Crystal & Space group & Theory & Result \\
\hline
tetragonal PdMgCa$_{2}$Sr & No. 123 & r2SCAN & Bader volume averaged over Sr sites 32.9 Å^3; Bader volume averaged over Ca sites 20.1 Å^3; Bader volume averaged over Mg sites 21.9 Å^3; Bader volume averaged over Pd sites 67.4 Å^3 \\
Rh5B2 & C2/c & r2SCAN & Bader volume averaged over Rh sites 13.8 Å^3; Bader volume averaged over B sites 6.4 Å^3 \\
Y2FeAu & P4/mmm & r2SCAN & Bader volume averaged over Y sites 16.3 Å^3; Bader volume averaged over Fe sites 25.7 Å^3; Bader volume averaged over Au sites 29.9 Å^3 \\
ZnCoGeO4 & Cmcm & r2SCAN+U & Bader volume averaged over Zn sites 10.3 Å^3; Bader volume averaged over Co sites 9.2 Å^3; Bader volume averaged over Ge sites 7.7 Å^3; Bader volume averaged over O sites 12.5 Å^3 \\
hexagonal PbAgPr & No. 186 & r2SCAN & Bader volume averaged over Pr sites 23.0 Å^3; Bader volume averaged over Ag sites 24.7 Å^3; Bader volume averaged over Pb sites 32.5 Å^3 \\
triclinic C$_{30}$H$_{38}$S$_{12}$ & No. 2 & r2SCAN+rVV10 & Bader volume averaged over C sites 9.4 Å^3; Bader volume averaged over H sites 6.8 Å^3; Bader volume averaged over S sites 24.7 Å^3 \\
orthorhombic HfNa$_{3}$F$_{8}$ & No. 63 & r2SCAN & Bader volume averaged over Na sites 8.6 Å^3; Bader volume averaged over Hf sites 9.8 Å^3; Bader volume averaged over F sites 17.5 Å^3 \\
MnCoZn2 & I4/mmm & r2SCAN & Bader volume averaged over Mn sites 11.9 Å^3; Bader volume averaged over Co sites 12.8 Å^3; Bader volume averaged over Zn sites 13.3 Å^3 \\
monoclinic YLa$_{2}$Na$_{3}$S$_{6}$ & No. 12 & r2SCAN & Bader volume averaged over Na sites 9.7 Å^3; Bader volume averaged over La sites 21.0 Å^3; Bader volume averaged over Y sites 14.7 Å^3; Bader volume averaged over S sites 34.9 Å^3 \\
orthorhombic TiZr$_{5}$ & No. 38 & r2SCAN & Bader volume averaged over Zr sites 23.3 Å^3; Bader volume averaged over Ti sites 18.2 Å^3 \\
trigonal In$_{13}$Ba$_{7}$ & No. 164 & r2SCAN & Bader volume averaged over Ba sites 30.4 Å^3; Bader volume averaged over In sites 33.4 Å^3 \\
monoclinic MgCeK$_{2}$Se$_{4}$ & No. 10 & r2SCAN+rVV10 & Bader volume averaged over K sites 21.3 Å^3; Bader volume averaged over Ce sites 19.4 Å^3; Bader volume averaged over Mg sites 6.5 Å^3; Bader volume averaged over Se sites 38.6 Å^3 \\
orthorhombic SnScCuTe$_{3}$ & No. 62 & r2SCAN+rVV10 & Bader volume averaged over Cu sites 15.2 Å^3; Bader volume averaged over Sc sites 11.9 Å^3; Bader volume averaged over Sn sites 24.7 Å^3; Bader volume averaged over Te sites 35.6 Å^3 \\
orthorhombic SnRu$_{6}$Sc$_{5}$ & No. 65 & r2SCAN & Bader volume averaged over Sc sites 9.9 Å^3; Bader volume averaged over Ru sites 21.5 Å^3; Bader volume averaged over Sn sites 17.0 Å^3 \\
BaPt3P & P4/nmm & r2SCAN & Bader volume averaged over Ba sites 21.4 Å^3; Bader volume averaged over Pt sites 20.7 Å^3; Bader volume averaged over P sites 14.1 Å^3 \\
monoclinic TaNiCa$_{2}$O$_{6}$ & No. 11 & r2SCAN+U & Bader volume averaged over Ca sites 11.3 Å^3; Bader volume averaged over Ni sites 7.9 Å^3; Bader volume averaged over Ta sites 8.7 Å^3; Bader volume averaged over O sites 12.6 Å^3 \\
tetragonal Sn$_{2}$MgY$_{2}$ & No. 127 & r2SCAN & Bader volume averaged over Y sites 18.8 Å^3; Bader volume averaged over Mg sites 12.8 Å^3; Bader volume averaged over Sn sites 40.9 Å^3 \\
triclinic NbZr$_{3}$Sc & No. 2 & r2SCAN & Bader volume averaged over Sc sites 14.5 Å^3; Bader volume averaged over Zr sites 23.9 Å^3; Bader volume averaged over Nb sites 25.7 Å^3 \\
tetragonal SnRh$_{5}$Ge & No. 123 & r2SCAN & Bader volume averaged over Rh sites 16.2 Å^3; Bader volume averaged over Sn sites 14.2 Å^3; Bader volume averaged over Ge sites 12.0 Å^3 \\
orthorhombic GeO$_{2}$ & No. 46 & r2SCAN & Bader volume averaged over Ge sites 7.8 Å^3; Bader volume averaged over O sites 18.2 Å^3 \\
rhombohedral Co$_{12}$Fe$_{5}$La$_{2}$ & No. 166 & r2SCAN & Bader volume averaged over La sites 19.5 Å^3; Bader volume averaged over Fe sites 11.7 Å^3; Bader volume averaged over Co sites 13.3 Å^3 \\
hexagonal FeLa$_{6}$Te$_{2}$ & No. 189 & r2SCAN+rVV10 & Bader volume averaged over La sites 29.0 Å^3; Bader volume averaged over Fe sites 27.4 Å^3; Bader volume averaged over Te sites 37.8 Å^3 \\
MgAu5In4 & P1 & r2SCAN & Bader volume averaged over Mg sites 7.0 Å^3; Bader volume averaged over Au sites 25.5 Å^3; Bader volume averaged over In sites 19.3 Å^3 \\
tetragonal Pt$_{5}$Pd$_{2}$Sc & No. 139 & r2SCAN & Bader volume averaged over Sc sites 8.9 Å^3; Bader volume averaged over Pd sites 14.5 Å^3; Bader volume averaged over Pt sites 17.2 Å^3 \\
triclinic V$_{2}$Lu$_{2}$O$_{7}$ & No. 1 & r2SCAN+U & Bader volume averaged over Lu sites 12.5 Å^3; Bader volume averaged over V sites 8.0 Å^3; Bader volume averaged over O sites 16.0 Å^3 \\
CrAl3 & Pm-3m & r2SCAN & Bader volume averaged over Cr sites 15.2 Å^3; Bader volume averaged over Al sites 14.6 Å^3 \\
monoclinic W$_{2}$GaNaO$_{8}$ & No. 13 & r2SCAN & Bader volume averaged over Na sites 8.1 Å^3; Bader volume averaged over Ga sites 7.1 Å^3; Bader volume averaged over W sites 9.0 Å^3; Bader volume averaged over O sites 13.2 Å^3 \\
monoclinic W$_{3}$Nd$_{2}$O$_{12}$ & No. 15 & r2SCAN & Bader volume averaged over Nd sites 16.2 Å^3; Bader volume averaged over W sites 10.1 Å^3; Bader volume averaged over O sites 15.1 Å^3 \\
orthorhombic ordered La$_{2}$Ge$_{0.5}$Si$_{0.5}$ & No. 59 & r2SCAN & Bader volume averaged over La sites 25.8 Å^3; Bader volume averaged over Ge sites 34.9 Å^3; Bader volume averaged over Si sites 32.4 Å^3 \\
Mg4NF5 & C2/m & r2SCAN & Bader volume averaged over Mg sites 4.7 Å^3; Bader volume averaged over N sites 17.2 Å^3; Bader volume averaged over F sites 15.2 Å^3 \\
orthorhombic TiCoTe$_{2}$ & No. 64 & r2SCAN+rVV10 & Bader volume averaged over Co sites 13.1 Å^3; Bader volume averaged over Ti sites 10.7 Å^3; Bader volume averaged over Te sites 33.4 Å^3 \\
monoclinic Ca$_{6}$SeS$_{5}$ & No. 12 & r2SCAN & Bader volume averaged over Ca sites 13.4 Å^3; Bader volume averaged over Se sites 36.3 Å^3; Bader volume averaged over S sites 33.3 Å^3 \\